DFT results

Within r2SCAN, an O atom (bonded to 2 In and 2 Zn; 2.95 Å from the defect) at interstitial H (charge -1; as a hydroxyl; nearest metals Zn at 2.4 Å, Ga at 2.4 Å, Zn at 2.7 Å, In at 3.1 Å and In at 3.3 Å) in InGaZnO4 with an amorphous structure (remark: such values missed their lab check; a learned potential made the glass; metals trap two of the electrons, and in HSE06 such forms are almost never as stable as charge +1; includes a lasting rearrangement of the glass) is found to have a nuclear quadrupole coupling constant C_Q of ¹⁷O of -2.85 MHz and an electric field gradient asymmetry parameter of 0.28.
Within harmonic transition-state theory on RPBE//rev-vdW-DF2, CH2CHNH(ads) → CH2CHN(ads) + H(ads) on NiAl(110) with mixed Al/Ni termination is found to have a log10 of the rate constant of the forward reaction in s⁻¹ at 200 °C of 6.7, a log10 of the rate constant of the forward reaction in s⁻¹ at 300 °C of 8.1, a log10 of the rate constant of the forward reaction in s⁻¹ at 400 °C of 9.1 and a log10 of the reverse rate coefficient in s⁻¹ per surface site at 300 °C, for unit coverages of the reacting species of 6.5.
The etch step (*Si)2(*SiF)Si• + HBr(g) → (*Si)2(*SiF)SiBr + H(g) (the dangling bond taking Br from HBr) on dimer-reconstructed Si(100)-(2×1) surface with each dimer atom capped by one F (1.18 nm² cell) was studied in transition-state theory on RPBE//r2SCAN+rVV10 (remark: r2SCAN+rVV10 missed its lab check on barriers; semilocal DFT tends to lower or remove radicals' barriers), where its log10 of the rate per empty site in s⁻¹ for gas-phase reactant at 1 Torr crossing the barrier at 25 °C equals -7.2, its log10 of the rate per empty site in s⁻¹ for gas-phase reactant at 1 Torr crossing the barrier at 250 °C equals -2.4 and its log10 of the rate per empty site in s⁻¹ for gas-phase reactant at 1 Torr crossing the barrier at 600 °C equals 0.4.
Within RPBE on r2SCAN+rVV10 geometries, one Li atom on a free-standing octahedral (1T) PtS2 monolayer missing one S atom from the upper face and a nearest S atom from the lower face (remark: the same calculation in r2SCAN+rVV10 missed its lab check; the empty opening is metastable) is found to have a binding energy at the most stable site, relative to the free atom (positive = bound) of 2.70 eV, a saddle-point energy for permeation relative to the free atom of -1.26 eV, a most favourable site energy, adatom on the perfect sheet taken as zero of -0.86 eV and an energy relative to an adatom on the pristine sheet at the transition state for passing through of 0.58 eV.
MoO2Cl2 adsorbed on a full inhibitor layer of methanesulfonic acid (bound by MeSO3H + NH2* → CH3SO3* + NH3; 3.4 per nm²) on a-Si3N4 slab terminated by NH2 (4.3 nm⁻²) and NH (4.3 nm⁻²) (1.16 nm² cell) was studied in transition-state theory on ωB97M-V//r2SCAN+rVV10 (remark: not checked against measurements; one patch of a glass that a learned potential made; the slab has a lower form; with estimated vibrations), where its Arrhenius desorption activation energy of the intact molecule at 400 °C equals 0.87 eV, its log10(k_des/s⁻¹) for molecular desorption at 250 °C equals 9.4, its log10(k_des/s⁻¹) for molecular desorption at 400 °C equals 11.3 and its log10(k_des/s⁻¹) for molecular desorption at 550 °C equals 12.5.
Within PBEsol ΔSCF on r2SCAN+rVV10 geometries, an N atom (in C10H18HfNO; bonded to 2 C and Hf) of the adsorbed product of the step O-Hf(C5H5)(NMe2)2* + iPrOH → O-Hf(C5H5)(NMe2)(OiPr)* + HNMe2 (earlier: HfCp(NMe2)3 binds at O-H and loses NMe2 as HNMe2) on SiO2(101) (α-cristobalite, single SiOH: 4.9 nm⁻²) (coverage 0.61 per nm²) (remark: its lab check passed, but had no case like this; the product may have lower forms) is found to have an E_B(N 1s) (adsorbate-free surface E_vac = 0, calibrated to one experimental line) of 403.34 eV.
c-[C(CHC)CH(O)CCHCHCH]* + O* → c-[C(CHC)CCHCHCCH(O)]* + OH* on Ru(10-15) was studied in RPBE//rev-vdW-DF2 (remark: not checked against measurements), where its ΔE of reaction with adsorbates at infinite separation equals 0.46 eV.
Within r2SCAN+rVV10, an unsupported 8-cation-layer HfO2 (112) slab cleaved from the tetragonal P42/nmc phase (indexed on a 3.6 × 3.6 × 5.2 Å cell, with 3 × (O added as a peroxide) on each face per 36 Å² cell) (remark: not checked against measurements; it may have no barrier to the lower form; only metastable) is found to have a surface stress component parallel to the 5.04 Å lattice vector (positive = tensile) of -1.60 N/m, a surface stress τ transverse to the 5.04 Å unit-cell edge (τ > 0 tensile) of 3.25 N/m and a magnitude of the shear component of the surface stress along the 5.04 Å axis of 0.24 N/m.
the pre-reaction complex of the gas-phase insertion RhH(CO)4 + SiH2 → Rh(SiH3)(CO)4 (singlet) was studied in PBE0-D3(BJ)//ωB97X-D3(BJ) (remark: not checked against measurements), where its ΔH(298 K) relative to separated reactants equals -77.9 kJ/mol.
Within HSE06-D3(BJ)//r2SCAN+rVV10 with a ωB97M-V cluster correction, the reaction H2S(g) → SH* + H* (dissociative adsorption) at the two atoms of one dimer (bare Ge and bare Ge) on otherwise hydrogen-terminated Ge(001) 2x1 surface (2.56 nm² cell) (remark: not checked against measurements) is found to have an E_ads before reaction (negative = bound) of -0.70 eV and a product energy referenced to the separated reactants of -1.92 eV.
the gas-phase reaction Sn(allyl)Me3 → SnMe3 + allyl was studied in PBE0-D3(BJ) (remark: not checked against measurements), where its ΔH_diss(298 K) of the bond equals 217.5 kJ/mol and its reaction entropy change at 298 K, 1 bar equals 161 J/(mol K).
The P_Rh defect in RhSi (Pnma) was studied in RPBE + defect scattering theory (remark: not checked against measurements; only the initial slope, as a whole at.% may add far less), where its average residual resistivity per at.% over crystal directions, dilute limit equals 204 μΩ cm per at.%.
A C atom (bonded to 2 H, C and Al, and to Mo of the surface) of intact adsorbed AlEt3 on (110) surface of molybdenum with a 2×1 superstructure of oxygen in threefold hollows at half-monolayer coverage (coverage 0.89 per nm²) was studied in PBEsol ΔSCF on r2SCAN+rVV10 geometries (remark: not checked against measurements; at best metastable, as a reacted form is lower), where its core-level C 1s binding-energy shift (relative to C bonded to 2 H, C and Al in gaseous AlEt3, after adding the adsorbate-free surface's work function) equals -0.97 eV.
Within HSE06 on r2SCAN geometries, an O atom (bonded to 3 In; to 4 In without the defect; 2.84 Å from the defect) at an O vacancy holding one H (charge +1; as H on metal; the missing O was bonded to 1 In and 3 Zn; nearest metals Zn at 2.0 Å, Zn at 2.1 Å, Zn at 2.4 Å, In at 2.5 Å and In at 3.0 Å) in amorphous 3:1:1 indium-gallium-zinc oxide (remark: such values missed their lab check; a learned potential made the glass) is found to have a nuclear quadrupole coupling constant C_Q of ¹⁷O of 4.89 MHz.
Within r2SCAN, slip by 1/2[1-10] on (111) in TiAl (P4/mmm) (under 2% tensile biaxial strain in the plane) (remark: not checked against measurements) is found to have a peak restoring shear stress from the GSFE curve, normal-only relaxation of 11.82 GPa.